Computed values

At the HSE06+D3 level, ZnSbI (Cmcm) shows a volume of 35 Å³ per atom.
At the PBEsol level, LaAs2 (P21/c) (remark: doubtful: the gap is so narrow that the bands may be crossed or inverted) shows a computed band gap of 0.0 eV.
At the PET-MAD-S 1.6 (machine-learned potential) level, Ag2SiSTe2 (Cmc21) shows a shear modulus (Hill average) of 13.00 GPa, a Young's modulus (Hill average) of 35.45 GPa, a highest zone-centre vibration of the computed cell of 415.7 cm⁻¹, a Poisson's ratio (Hill average) of 0.363, a longitudinal speed of sound in a polycrystal of 3.319 km/s and a transverse speed of sound in a polycrystal of 1.538 km/s.
At the r2SCAN level, the point defect Mg(Sb)[0] in Mg2Pd3Sb (P-3m1) (supercell of 36 atoms) shows a density of states within about 0.4 eV of the Fermi level of 0.340 states/eV per atom.
According to vdW-DF-C09, Mn6FeCo5(001) surface (Immm) (film 17.8 angstroms in thickness) (remark: doubtful: it includes the strain energy of another functional's geometry) has a surface energy of 3.1 J/m².
According to HSE06, Mg3ZnO4 (Cm) has a lattice constant a of 11.68 Å, a lattice constant b of 3.275 Å, a lattice constant c of 5.658 Å, a density of 3.548 g/cm³, a mean distance to the nearest neighbour of 1.969 Å and a β of the conventional cell of 119.0 °.
According to PBEsol, a (100) film of Rb2MgHF3 (about 10 Å thick ({100} on the underlying tetragonal axes)) has an electron affinity of 0.8 eV.
At the r²SCAN+D3(BJ)-ATM level, B-type Lu2O3(100) surface (film 11.2 angstroms in thickness) shows an ionization potential of 5.5 eV.